Simulation summary

Calculations on the intermediate formed in water when OH⁻ cleaves the Si-C bond of Si(OH)3-CH3 (cluster model of a low-k organosilicate) (no further explicit waters, etchant at 1 mol/L, associative path; at this point: adduct) with ωB97M-V/SMD//B3LYP-D4 yield a WBI(Si–C_leaving) of 0.72, an IAO net charge q(Si) of the central atom of 1.78 e and an IAO atomic charge on the departing C atom of -0.94 e. Calculations on the first transition state in the aqueous cleavage of the Si-C bond of SiF3-CH2Si(OH)3 (a cluster model of SiC or SiCO) by OH⁻ (3 further explicit waters, etchant at 1 mol/L, associative path; at this point: 2 Si-O bonds form and H transfer) with ωB97M-V/SMD//B3LYP-D4 yield a WBI(Si–C_leaving) of 0.79, an IAO net charge q(Si) of the central atom of 1.91 e and an IAO atomic charge on the departing C atom of -1.17 e. With ωB97M-V/SMD//B3LYP-D4, we obtain for the second intermediate in the aqueous cleavage of the Si-C bond of SiF3-C2H5 (a cluster model of a low-k film, as made or after a plasma) by HF2⁻ (3 further explicit waters, etchant at 1 mol/L, associative path; at this point: adduct) a WBI(Si–C_leaving) of 0.69, an IAO net charge q(Si) of the central atom of 1.89 e and an IAO atomic charge on the departing C atom of -0.72 e. Calculations on the second transition state in the aqueous cleavage of the Si-C bond of Si(OH)3-CH3 (a low-k organosilicate cluster model) by HF2⁻ (4 further explicit waters, etchant at 1 mol/L, associative path; at this point: Si-C breaks and H transfer) with ωB97M-V/SMD//B3LYP-D4 yield a WBI(Si–C_leaving) of 0.39, an IAO net charge q(Si) of the central atom of 1.87 e and an IAO atomic charge on the departing C atom of -0.95 e. With ωB97M-V/SMD//B3LYP-D4, we obtain for the solute Si(OH)3-C6H5 in liquid H2O (reactant, before attack at the bond written as a dash) a WBI(Si–C_leaving) of 0.75, an IAO net charge q(Si) of the central atom of 1.85 e, an IAO atomic charge on the departing C atom of -0.47 e, a highest occupied orbital eigenvalue ε_H of -9.452 eV and a LUMO level (possibly a diffuse orbital) of 0.695 eV. With ωB97M-V/SMD//B3LYP-D4, we obtain for the intermediate in the aqueous cleavage of the Si-C bond of Si(OH)3-CH2F (a cluster model of a low-k film, as made or after a plasma) by OH⁻ (3 further explicit waters, etchant at 1 mol/L, associative path; at this point: adduct) a WBI(Si–C_leaving) of 0.70, an IAO net charge q(Si) of the central atom of 1.77 e and an IAO atomic charge on the departing C atom of -0.39 e. Calculations on TS2 for Si-C bond cleavage in Si(OH)3-CH3 by HF in water, a cluster model of a low-k organosilicate (4 further explicit waters, etchant at 1 mol/L, associative path; at this point: Si-C breaks and 4 H transfers) with ωB97M-V/SMD//B3LYP-D4 yield a WBI(Si–C_leaving) of 0.42, an IAO net charge q(Si) of the central atom of 1.88 e and an IAO atomic charge on the departing C atom of -0.89 e. With ωB97M-V/SMD//B3LYP-D4, we obtain for the second transition state in the aqueous cleavage of the Si-C bond of SiF3-CH=CH2 (a cluster model of a low-k film, as made or after a plasma) by water (3 further explicit waters, in pure water, associative path; at this point: H transfer) a WBI(Si–C_leaving) of 0.76, an IAO net charge q(Si) of the central atom of 1.91 e and an IAO atomic charge on the departing C atom of -0.62 e. Calculations on the second transition state in the aqueous oxidation of the Si-C bond of SiF3-CH2SiH3 (a cluster model of SiC or SiCO) by H2O2 with F⁻ (3 further explicit waters, etchant at 1 mol/L, its parts already together, multistep oxidation; at this point: Si-O forms and 2 H transfers) with ωB97M-V/SMD//B3LYP-D4 yield a WBI(Si–C_leaving) of 0.67, an IAO net charge q(Si) of the central atom of 1.86 e, an IAO atomic charge on the departing C atom of -1.11 e and a Si-O Wiberg bond order (forming bond) of 0.45. With ωB97M-V/SMD//B3LYP-D4, we obtain for the second transition state in the aqueous cleavage of the Si-C bond of Si(OH)3-CH2SiH3 (a cluster model of SiC or SiCO) by water (6 further explicit waters, in pure water, associative path; at this point: Si-C breaks and 2 H transfers) a WBI(Si–C_leaving) of 0.16, an IAO net charge q(Si) of the central atom of 1.89 e and an IAO atomic charge on the departing C atom of -1.24 e. Calculations on the intermediate in the aqueous cleavage of the Si-C bond of SiF3-C2H5 (a cluster model of a low-k film, as made or after a plasma) by water (3 further explicit waters, in pure water, associative path; at this point: adduct) with ωB97M-V/SMD//B3LYP-D4 yield a WBI(Si–C_leaving) of 0.77, an IAO net charge q(Si) of the central atom of 1.94 e, an IAO atomic charge on the departing C atom of -0.74 e and a Si-O Wiberg bond order (new bond) of 0.38.